Simulation summary

With PET-MAD-S 1.6+D3(BJ) (machine-learned potential), we obtain for Hg₃Zn₃Se₄Te₂ in Cm a lowest ω_opt(Γ) (< 0 if imaginary) of 18.56 cm^-1. With PET-OMat-S (machine-learned potential), we obtain for Nb₄C₃P in R3̄m a lowest ω_opt(Γ) (< 0 if imaginary) of 88.77 cm^-1. Calculations on C₂₄H₁₂Cl₄N₄O₂S₈ in P1̄ (external pressure of 0.5 GPa) with rVV10 yield a lowest ω_opt(Γ) (< 0 if imaginary) of 37.90 cm^-1. Calculations on Fe6GaTl in P4/mmm with PBEsol yield a lowest ω_opt(Γ) (< 0 if imaginary) of 93.06 cm^-1.